DFT results

- interstitial O near the interface of nitrided SiO2 on Si(110), 9.4 Å into the Si from interface 2, bonded to 2 Si at charge 0, Fermi level at the VBM of Si, against O2 molecules: DFT-HSE06 (remark: one site in one model; not checked against measurements) defect formation energy E_f for q = 0 -2.73 eV
- Zn on Hf's site near the interface of amorphous HfO2 on amorphous InGa3Zn2O8, 2.5 Å into the amorphous HfO2 from interface 2, at a site bonded to 6 O, Fermi level at the VBM of amorphous InGa3Zn2O8, against hcp Zn and hcp Hf: DFT-HSE06 (remark: one site in one model; a hybrid's energy for a metal is a doubtful reference; not checked against measurements) defect formation energy E_f for q = -2 11.53 eV
- atomic H adsorbed on Ru(10-15) precovered with 1.8 dmpd per nm², 1.69 nm² cell, dmpd: 2,4-dimethylpentadienyl: rev-vdW-DF2 (remark: this method missed its lab check on clean surfaces) E_form (ref. H2(g)) -0.65 eV
- S on Si's site near the interface of pseudomorphic Si0.75Ge0.25 on Si(001), 2.1 Å into the Si0.75Ge0.25 from interface 1, at a site bonded to 4 Si, Fermi level at the VBM of Si0.75Ge0.25, against orthorhombic S8 and Si: DFT-HSE06 (remark: one site in one model; not checked against measurements) defect formation energy E_f for q = +2 0.80 eV, defect formation energy E_f for q = +1 1.05 eV, defect formation energy E_f for q = 0 1.74 eV
- O-site vacancy in 5:1 In:Si amorphous oxide (cation atomic ratio), averaged over 5 sites with 3 In neighbours around the O site, E_F at the CBM, relative to ½O2: DFT-HSE06 (remark: a learned potential made the glass; not checked against measurements) E^f (q = +2) 2.65 eV
- ZrHI3 on aluminum-terminated D0₂₃-structured ZrAl3(110): RPBE//rev-vdW-DF2 (remark: the same calculation in rev-vdW-DF2 missed its lab check) formation energy E_f with respect to solid zirconium and gaseous HI and H2 -5.38 eV
- Al(CH2CHCH2)I adsorbed on Al-terminated Ni2Al3(10-11): RPBE//rev-vdW-DF2 (remark: the same calculation in rev-vdW-DF2 missed its lab check; some starts fell apart, so it may be short-lived) formation energy w.r.t. Al(s) + CH4(g) + HI(g) + H2(g) 1.26 eV
- RuCl2 adsorbed on CsCl-type RuSi(110), Ru/Si termination, Si precoverage 14.4 nm⁻², surface cell area 0.97 nm²: optB88-vdW//rev-vdW-DF2 (remark: the same calculation in rev-vdW-DF2 missed its lab check on clean surfaces; the surface itself rearranges; an adsorbed state may be short-lived) formation energy E_f with respect to solid ruthenium and gaseous HCl and H2 -2.16 eV, weakening of adsorption relative to the clean surface (positive if weaker) -0.98 eV
- O-site vacancy in 5:1 In:Ta amorphous oxide (cation atomic ratio), averaged over 3 sites with 3 In neighbours around the O site, E_F at the CBM, relative to ½O2: DFT-HSE06 (remark: a learned potential made the glass; not checked against measurements; single trapped electrons weren't searched, and may be lower in hybrids; some of its traps are shallow in r2SCAN, and may ionise in a larger cell; at some sites another trap is over 1 eV lower) E^f (q = 0) 2.78 eV
- Al(C2H5)(EtCp) adsorbed on Al-terminated NiAl(100): rev-vdW-DF2 (remark: this method missed its lab check; an adsorbate's ring lies on the surface, and has nearly left its metal; some starts fell apart, so it may be short-lived) formation energy E_f with respect to solid aluminum and gaseous CH4 and H2 6.06 eV
- CH on the (101) face of Al/Cu-terminated θ-CuAl2: rev-vdW-DF2 (remark: this method missed its lab check) formation energy (reference species: CH4(g), H2(g)) 1.64 eV
- Ir(cyclo[C(CH2)CHCHCHCH]) on the Ir(100) surface: rev-vdW-DF2 (remark: this method missed its lab check; an adsorbate's ring lies on the surface, and has nearly left its metal) formation energy E_f with respect to solid iridium and gaseous CH4 and H2 4.33 eV
- CH2CHCC* on Rh(100): RPBE//rev-vdW-DF2 (remark: the same calculation in rev-vdW-DF2 missed its lab check) formation energy (reference species: CH4(g), H2(g)) 4.95 eV
- oxygen interstitial close to the amorphous HfO2/amorphous InGaZn4O7 interface, d = 1.0 Å from interface 2 into a-InGaZn4O7, bonding: 2 O (q = +2), 2 Hf + 1 Zn (q = -2), E_F = VBM of a-InGaZn4O7, reference: molecular O2: HISS (remark: one site in one model; not checked against measurements) defect formation energy E_f for q = +2 -2.21 eV, defect formation energy E_f for q = +1 -0.32 eV
- adsorbed BOC(CH3)(CHC(CH3)(O)) on Pt(111): RPBE//rev-vdW-DF2 (remark: the same calculation in rev-vdW-DF2 missed its lab check) formation energy w.r.t. BH3(g) + H2O(g) + CH4(g) + H2(g) 4.55 eV
- N on Si's site near the interface of SiO2 on the polar faces of 4H-SiC, 0.6 Å into the 4H-SiC from interface 2, the C face, (000-1), of 4H-SiC against SiO2, at a site bonded to 4 C, Fermi level at the VBM of 4H-SiC, against N2 molecules and Si: DFT-HSE06 (remark: one site in one model; includes a wider rearrangement of the stack; not checked against measurements) defect formation energy E_f for q = +3 2.86 eV, defect formation energy E_f for q = +1 0.73 eV, defect formation energy E_f for q = 0 2.59 eV, defect formation energy E_f for q = -1 5.14 eV, defect formation energy E_f for q = -2 9.49 eV, defect formation energy E_f for q = -3 13.53 eV